Calculations on Si-terminated PtSi(011) (axes b < a < c) precovered with 4.4 PF₃ per nm² with adsorbed atomic Cl (supercell area of 1.58 nm²) with r2SCAN+rVV10//rev-vdW-DF2 (remark: the same calculation in rev-vdW-DF2 missed its lab check on clean surfaces; the layer has a lower arrangement that the search missed; the search may have missed a lower arrangement of the layer) yield an adsorption energy E_ads (negative = bound) of -4.01 eV.
With RPBE-D3//r2SCAN+rVV10, we obtain for pyridine adsorbed on α-quartz SiO2(0001) with 9.7 F per nm² (molecularly adsorbed at 0.70 per nm²) (remark: not checked against measurements) an adsorption energy (negative if bound) of -0.49 eV.
Calculations on Ir(hfac)(CO)2 adsorbed on Ir(111) precovered with 5.6 NH per nm² (1.61 nm² cell, hfac: hexafluoroacetylacetonate) with optB88-vdW//rev-vdW-DF2 (remark: the same calculation in rev-vdW-DF2 missed its lab check on clean surfaces; the layer rearranges into a lower form than its reference; the layer has a lower arrangement that the search missed; the search may have missed a lower arrangement of the layer) yield an adsorption energy E_ads (negative = bound) of -2.84 eV.
With r2SCAN+rVV10//rev-vdW-DF2, we obtain for atomic F adsorbed on Ru/Si-terminated CsCl-type RuSi(110) precovered with 4.1 F per nm² (supercell area of 0.97 nm²) (remark: the same calculation in rev-vdW-DF2 missed its lab check on clean surfaces) an adsorption energy E_ads (negative = bound) of -4.35 eV and a shift in adsorption energy vs. the clean surface (positive if weaker) of 0.16 eV.